Simulation summary

monoclinic Co₃LaO₆ (No. 12) / r2SCAN+U / frequency of the most intense IR-active phonon: 576 cm^-1 / highest infrared intensity among the vibrational modes: 1635 km/mol / summed IR intensity ΣI_IR: 5813 km/mol / highest infrared-active longitudinal optical mode frequency: 700 cm^-1
MnP2O6 (C2/c) / r2SCAN+U / high-frequency edge of the phonon DOS: 1364 cm^-1 / highest zone-center longitudinal optical phonon frequency: 1352 cm^-1 / ⟨ω_ph⟩: 512 cm^-1 / Debye temp. (from avg. phonon frequency): 981 K / largest phonon band gap: 110 cm^-1 / vibrational energy at 0 K: 95.1 meV per atom
monoclinic CoGe, temp. 300 K / DFT-r2SCAN / third-order force as a percentage of the second-order force for classical thermal displacements: 18 / percent 4-phonon contribution to τ⁻¹ of heat-carrying phonons: 5 / percentage contribution of tunneling to thermal conductivity: 7
chalcopyrite GeP₂Zn (No. 122) / DFT-r2SCAN / conduction band edge slope dE_c/dT at 300 K with fixed lattice parameters: -0.24 meV/K / fixed-lattice zero-point renormalisation of the conduction band edge: -47 meV / phonon-induced CBM shift at T = 300 K in a fixed cell: -93 meV
orthorhombic H₂S (No. 57) / r2SCAN+rVV10 / high-frequency edge of the phonon DOS: 2575 cm^-1 / highest zone-center longitudinal optical phonon frequency: 2572 cm^-1 / ⟨ω_ph⟩: 844 cm^-1 / Debye temp. (from avg. phonon frequency): 1619 K / largest phonon band gap: 1278 cm^-1 / vibrational energy at 0 K: 157.0 meV per atom [measured: H2S (phase not stated): Debye temperature 130 K (calorimetric, from low-temperature heat capacity)]
monoclinic Cu₂S₃Si, Si 2p core-level photoemission, reference: silicon, in space group 227 / DFT-r2SCAN / E_B referred to the valence-band maximum (VBM): 101.28 eV / core-level shift (CLS): 2.49 eV / initial-state contribution to the binding energy shift: 2.30 eV / BE shift due to core-hole screening: 0.19 eV
orthorhombic AsBa₂BiMg (No. 36) / r2SCAN+rVV10 / RMS atomic displacement (Bi, a axis, 298 K): 0.099 Å / u_rms(Bi) along b at 298 K: 0.112 Å / root-mean-square displacement of bismuth along the c axis at 298 K: 0.103 Å / RMS atomic displacement (As, a axis, 298 K): 0.096 Å / u_rms(As) along b at 298 K: 0.113 Å / root-mean-square displacement of arsenic along the c axis at 298 K: 0.117 Å
murdochite-type MnNi₆O₈ (No. 225) / r2SCAN+U / specific heat at constant volume at 298 K: 0.542 kJ/(kg K)
monoclinic MgTe₄Y₂ (No. 12) / r2SCAN + SOC (remark: The undoped crystal's own electrons and holes change the coefficient by 10 μV/K or more up to 10¹⁸ per cm³ at 900 K, and the second set's often at heavier doping and lower temperature too. Those values hang on the gap, and on giving electrons and holes the same relaxation time. r2SCAN usually makes a gap too narrow. HSE06 gives these bands a gap of 1.25 eV) / electrical conductivity per relaxation time σ/τ of the undoped material at 600 K: 0.00042 ×10¹⁸ per Ω m s / electrical conductivity per relaxation time σ/τ of the undoped material at 900 K: 0.022 ×10¹⁸ per Ω m s
monoclinic FOV (No. 4), temp. 300 K / r2SCAN+U / third-order force as a percentage of the second-order force for classical thermal displacements: 16 / percent 4-phonon contribution to τ⁻¹ of heat-carrying phonons: 4 / percentage contribution of tunneling to thermal conductivity: 4
CsCu2ICl2 (P21/m) / r2SCAN+rVV10 / specific heat at constant volume at 298 K: 0.317 kJ/(kg K)
baddeleyite (O₂Zr) / DFT-r2SCAN / hole Fröhlich mass: 3.2 m0 / m_e* (Fröhlich model): 2.2 m0
AgPO3 (P21/c) / DFT-r2SCAN / F_vib including zero-point energy at 50 K: 82 meV per atom / F_vib including zero-point energy at 100 K: 79 meV per atom / F_vib including zero-point energy at 200 K: 65 meV per atom / F_vib including zero-point energy at 298 K: 44 meV per atom / F_vib including zero-point energy at 600 K: -51 meV per atom / F_vib including zero-point energy at 1000 K: -231 meV per atom
LiRaYS3 (Cmcm), at 300 K / DFT-r2SCAN / a-axis κ_ph within one 100 nm crystallite: 2.8 W/m-K / κ_L along b in a single 100 nm grain: 0.96 W/m-K / lattice thermal conductivity κ_L of an individual 100 nm crystallite along the c axis: 2.2 W/m-K
orthorhombic Ca₃MgO₄ (No. 65), temp. 300 K / DFT-r2SCAN / lattice thermal conductivity: 7.1 W/m-K / lattice thermal conductivity without isotope scattering: 7.2 W/m-K / lattice thermal conductivity including grain-boundary scattering (100 nm grains): 4.7 W/m-K / lattice thermal diffusivity α_L: 2.6 mm²/s / isochoric heat capacity per unit volume: 2.70 MJ/(m³ K) / specific-heat-weighted anharmonic phonon linewidth in percent of frequency: 3.7
orthorhombic CuEuS₃Tm (No. 63) / DFT-r2SCAN (remark: has imaginary modes; may be too low, without LO-TO splitting) / high-frequency edge of the phonon DOS: 305 cm^-1